| Formula | System | Functional | Remark | Result |
|---|---|---|---|---|
| polar orthorhombic (Pca21) Hf0.5Zr0.5O2 with Ga on 6.25% of the cation sites and compensating vacancies on 1.56% of the O sites | (111) film at -1% biaxial strain, one quasi-random Hf15Zr15Ga2O63 cell, uniform polarization reversal with oxygen crossing the cation planes, through Pbcm | GGA-PBEsol | not checked against measurements | polarization reversal barrier 133.5 meV per formula unit; energy offset of the reversed-polarization state from the starting state, without dopant migration 4.9 meV per formula unit; P<sub>s</sub> along c (ΔP/2) 70.4 μC cm⁻² |
| Be-doped wurtzite GaN with 18.8% cation substitution and compensating N vacancies on 6.25% of N sites | stress-free, one quasi-random Ga39Be9N45 cell, uniform polarization reversal through the layered hexagonal structure | HSE06 on r2SCAN+rVV10 geometries | not checked against measurements | polarization reversal barrier 414.0 meV per formula unit |
| wurtzite GaN co-doped with Zn (8.33% of cation sites) and Hf (8.33% of cation sites) | stress-free, one quasi-random Ga40Zn4Hf4N48 cell, lowest unconstrained path found for polarization reversal in 48 formula units | GGA-PBEsol | not checked against measurements | polarization reversal barrier 96.0 meV per formula unit |
| Pca21-phase Hf<sub>0.5</sub>Zr<sub>0.5</sub>O<sub>2</sub> doped with 12.5% Gd and 6.25% Ti (cation-site basis) and containing 3.12% compensating O vacancies (O-site basis) | stress-free, one quasi-random Hf13Zr13Gd4Ti2O62 cell, uniform polarization reversal with oxygen crossing the cation planes, through Pbcm | DFT-LDA | not checked against measurements; the polar phase is strongly distorted | polarization reversal barrier 147.7 meV per formula unit; energy offset of the reversed-polarization state from the starting state, without dopant migration 44.6 meV per formula unit; P<sub>s</sub> along c (ΔP/2) 70.6 μC cm⁻² |
| polar orthorhombic (Pca21) HfO<sub>2</sub> with Lu on 3.12% of the cation sites and Ta on 3.12% of the cation sites | stress-free, one quasi-random Hf30LuTaO64 cell, uniform polarization reversal through the tetragonal structure | GGA-PBEsol | not checked against measurements | polarization reversal barrier 76.3 meV per formula unit; energy offset of the reversed-polarization state from the starting state, without dopant migration -1.0 meV per formula unit; P<sub>s</sub> along c (ΔP/2) 54.3 μC cm⁻² |
| Hf<sub>0.5</sub>Zr<sub>0.5</sub>O<sub>2</sub>:Ce (Pca2₁, Ce on 6.25% of cation sites) | (111) film at +3% biaxial strain, one quasi-random Hf15Zr15Ce2O64 cell, lowest unconstrained path found for polarization reversal in 32 formula units | r2SCAN+rVV10 | not checked against measurements | polarization reversal barrier 8.1 meV per formula unit |
| calcium-doped Hf<sub>0.5</sub>Zr<sub>0.5</sub>O<sub>2</sub> in the polar Pca2_1 phase, Ca on 3.12% of cation sites with compensating V_O on 1.56% of O sites | (111) film at 0% biaxial strain, one quasi-random Zr16Hf15CaO63 cell, uniform polarization reversal with oxygen crossing the cation planes, through Pbcm | GGA-PBEsol | not checked against measurements | polarization reversal barrier 152.7 meV per formula unit; energy offset of the reversed-polarization state from the starting state, without dopant migration 0.7 meV per formula unit; P<sub>s</sub> along c (ΔP/2) 65.7 μC cm⁻² |
| Gd-substituted wurtzite GaN (16.7% cation-site substitution) | (0001) film at +2% biaxial strain, one quasi-random Ga40Gd8N48 cell, lowest unconstrained path found for polarization reversal in 48 formula units | DFT-LDA | not checked against measurements | polarization reversal barrier 81.3 meV per formula unit |
| Mg-substituted wurtzite ZnO (66.7% cation-site substitution) | (0001) film at -2% biaxial strain, one quasi-random Mg32Zn16O48 cell, lowest unconstrained path found for polarization reversal in 48 formula units | r²SCAN | not checked against measurements | polarization reversal barrier 64.5 meV per formula unit |
| Gd-substituted wurtzite Al<sub>0.83</sub>Sc<sub>0.17</sub>N (4.17% cation-site substitution) | stress-free, one quasi-random Al38Sc8Gd2N48 cell, uniform polarization reversal through the layered hexagonal structure | HSE06 on r2SCAN+rVV10 geometries | not checked against measurements | polarization reversal barrier 168.9 meV per formula unit |
| yttrium-doped Hf<sub>0.5</sub>Zr<sub>0.5</sub>O<sub>2</sub> in the polar Pca2_1 phase, Y on 6.25% of cation sites with compensating V_O on 1.56% of O sites | (111) film at -3% biaxial strain, one quasi-random Hf15Zr15Y2O63 cell, lowest unconstrained path found for polarization reversal in 32 formula units | HSE06 on r2SCAN+rVV10 geometries | not checked against measurements; the path passes a structure below both polar states; the saddle is unconfirmed | polarization reversal barrier 18.9 meV per formula unit |
| ZrO<sub>2</sub>:Ce (Pca2₁, Ce on 3.12% of cation sites) | stress-free, one quasi-random Zr31CeO64 cell, uniform polarization reversal with the polar and spacer layers swapping roles | r2SCAN+rVV10 | not checked against measurements | polarization reversal barrier 36.8 meV per formula unit; energy offset of the reversed-polarization state from the starting state, without dopant migration -0.1 meV per formula unit; P<sub>s</sub> along c (ΔP/2) 52.4 μC cm⁻² |
| polar orthorhombic (Pca21) ZrO2 with Si on 6.25% of the cation sites | stress-free, one quasi-random Zr30Si2O64 cell, uniform polarization reversal with oxygen crossing the cation planes, through Pbcm | HSE06 on r2SCAN+rVV10 geometries | not checked against measurements | polarization reversal barrier 198.9 meV per formula unit |
| polar o-phase of Hf<sub>0.75</sub>Zr<sub>0.25</sub>O<sub>2</sub> (Pca2₁) | stress-free, one quasi-random Hf24Zr8O64 cell, uniform polarization reversal through the tetragonal structure | DFT-LDA | not checked against measurements | polarization reversal barrier 67.3 meV per formula unit; P<sub>s</sub> along c (ΔP/2) 56.7 μC cm⁻² |
| polar orthorhombic (Pca21) HfO2 with Er on 12.5% of the cation sites and compensating vacancies on 3.12% of the O sites | stress-free, one quasi-random Hf28Er4O62 cell, lowest unconstrained path found for polarization reversal in 32 formula units | HSE06 on r2SCAN+rVV10 geometries | not checked against measurements; its saddle is one of uniform reversal | polarization reversal barrier 33.2 meV per formula unit |
| wurtzite Al0.67Sc0.33N with Be on 12.5% of the cation sites and compensating vacancies on 4.17% of the N sites | stress-free, one quasi-random Al26Sc16Be6N46 cell, uniform polarization reversal through the layered hexagonal structure | GGA-PBEsol | not checked against measurements | polarization reversal barrier 84.5 meV per formula unit; energy offset of the reversed-polarization state from the starting state, without dopant migration 32.9 meV per formula unit; P<sub>s</sub> along c (ΔP/2) 92.3 μC cm⁻² |
| polar o-phase of Hf<sub>0.5</sub>Zr<sub>0.5</sub>O<sub>2</sub> (Pca2₁) | (001) film at -1% biaxial strain, one quasi-random Hf16Zr16O64 cell, uniform polarization reversal with oxygen crossing the cation planes, through Pbcm | DFT-LDA | not checked against measurements | polarization reversal barrier 153.1 meV per formula unit; P<sub>s</sub> along c (ΔP/2) 66.5 μC cm⁻² |
| ZrO<sub>2</sub>:Ti (Pca2₁, Ti on 6.25% of cation sites) | (111) film at 0% biaxial strain, one quasi-random Zr30Ti2O64 cell, lowest unconstrained path found for polarization reversal in 32 formula units | DFT-LDA | not checked against measurements | polarization reversal barrier 32.3 meV per formula unit |
| polar orthorhombic (Pca21) ZrO<sub>2</sub> with Y on 3.12% of the cation sites and F on 1.56% of the anion sites | stress-free, one quasi-random Zr31YO63F cell, uniform polarization reversal with the polar and spacer layers swapping roles | GGA-PBEsol | not checked against measurements | polarization reversal barrier 47.7 meV per formula unit; energy offset of the reversed-polarization state from the starting state, without dopant migration 16.3 meV per formula unit; P<sub>s</sub> along c (ΔP/2) 52.9 μC cm⁻² |
| Mg-substituted wurtzite ZnO (66.7% cation-site substitution) | stress-free, one quasi-random Mg32Zn16O48 cell, lowest unconstrained path found for polarization reversal in 48 formula units | r2SCAN+rVV10 | not checked against measurements; the path passes a structure below both polar states; its saddle is one of uniform reversal | polarization reversal barrier 17.4 meV per formula unit |
| calcium-doped HfO<sub>2</sub> in the polar Pca2_1 phase, Ca on 3.12% of cation sites with compensating V_O on 1.56% of O sites | (111) film at +2% biaxial strain, one quasi-random Hf31CaO63 cell, uniform polarization reversal with oxygen crossing the cation planes, through Pbcm | HSE06 on r2SCAN+rVV10 geometries | not checked against measurements | polarization reversal barrier 194.5 meV per formula unit |
| magnesium-doped Hf<sub>0.5</sub>Zr<sub>0.5</sub>O<sub>2</sub> in the polar Pca2_1 phase, Mg on 3.12% of cation sites with compensating V_O on 1.56% of O sites | stress-free, one quasi-random Zr16Hf15MgO63 cell, uniform polarization reversal through the tetragonal structure | r2SCAN+rVV10 | not checked against measurements | polarization reversal barrier 48.3 meV per formula unit; energy offset of the reversed-polarization state from the starting state, without dopant migration 10.4 meV per formula unit; P<sub>s</sub> along c (ΔP/2) 49.6 μC cm⁻² |
| polar orthorhombic (Pca21) HfO<sub>2</sub> with 50% Zr on the cation sites, the dopants filling adjacent cation planes in turn, normal to the b axis | stress-free, Hf16Zr16O64 cell, uniform polarization reversal with oxygen crossing the cation planes, through Pbcm | HSE06 on r2SCAN+rVV10 geometries | not checked against measurements | polarization reversal barrier 182.5 meV per formula unit |
| Ca-doped wurtzite Al<sub>0.67</sub>Sc<sub>0.33</sub>N with 12.5% cation substitution and compensating N vacancies on 4.17% of N sites | stress-free, one quasi-random Al26Sc16Ca6N46 cell, uniform polarization reversal through the layered hexagonal structure | r2SCAN+rVV10 | not checked against measurements | polarization reversal barrier 45.3 meV per formula unit; energy offset of the reversed-polarization state from the starting state, without dopant migration 12.7 meV per formula unit; P<sub>s</sub> along c (ΔP/2) 75.2 μC cm⁻² |
| Sc-substituted wurtzite AlN (8.33% cation-site substitution) | (0001) film at +1% biaxial strain, one quasi-random Al44Sc4N48 cell, lowest unconstrained path found for polarization reversal in 48 formula units | DFT-LDA | not checked against measurements | polarization reversal barrier 80.8 meV per formula unit |
| polar orthorhombic (Pca21) HfO2 with Lu on 6.25% of the cation sites and compensating vacancies on 1.56% of the O sites | stress-free, one quasi-random Hf30Lu2O63 cell, uniform polarization reversal with the polar and spacer layers swapping roles | HSE06 on r2SCAN+rVV10 geometries | not checked against measurements; may be too low, as this method's own top may lie elsewhere; another path to the same state is lower | polarization reversal barrier 55.6 meV per formula unit |
| polar o-phase of ZrO<sub>2</sub> (Pca2₁) | (111) film at -3% biaxial strain, uniform polarization reversal through the tetragonal structure | r²SCAN | not checked against measurements; the tetragonal structure is distorted | polarization reversal barrier 18.8 meV per formula unit; P<sub>s</sub> along c (ΔP/2) 57.9 μC cm⁻² |
| polar orthorhombic (Pca21) Hf0.5Zr0.5O2 with Al on 6.25% of the cation sites, Ge on 3.12% of the cation sites and compensating vacancies on 1.56% of the O sites | stress-free, one quasi-random Zr15Hf14Al2GeO63 cell, lowest unconstrained path found for polarization reversal in 32 formula units | r2SCAN+rVV10 | not checked against measurements | polarization reversal barrier 21.0 meV per formula unit |
| polar orthorhombic (Pca21) ZrO2 with Gd on 6.25% of the cation sites and compensating vacancies on 1.56% of the O sites | (001) film at +1% biaxial strain, one quasi-random Zr30Gd2O63 cell, uniform polarization reversal with the polar and spacer layers swapping roles | HSE06 on r2SCAN+rVV10 geometries | not checked against measurements | polarization reversal barrier 21.6 meV per formula unit |
| samarium-doped HfO<sub>2</sub> in the polar Pca2_1 phase, Sm on 6.25% of cation sites with compensating V_O on 1.56% of O sites | stress-free, one quasi-random Hf30Sm2O63 cell, uniform polarization reversal through the tetragonal structure | r²SCAN | not checked against measurements; the tetragonal structure is distorted | polarization reversal barrier 70.7 meV per formula unit; energy offset of the reversed-polarization state from the starting state, without dopant migration 28.6 meV per formula unit; P<sub>s</sub> along c (ΔP/2) 47.0 μC cm⁻² |
| Y-substituted wurtzite Al<sub>0.83</sub>Sc<sub>0.17</sub>N (2.08% cation-site substitution) | stress-free, one quasi-random Al39Sc8YN48 cell, lowest unconstrained path found for polarization reversal in 48 formula units | DFT-LDA | not checked against measurements | polarization reversal barrier 75.8 meV per formula unit |
| Lu-substituted wurtzite AlN (16.7% cation-site substitution) | stress-free, one quasi-random Al40Lu8N48 cell, uniform polarization reversal through the layered hexagonal structure | r²SCAN | not checked against measurements | polarization reversal barrier 213.4 meV per formula unit; energy offset of the reversed-polarization state from the starting state, without dopant migration 2.9 meV per formula unit; P<sub>s</sub> along c (ΔP/2) 121.7 μC cm⁻² |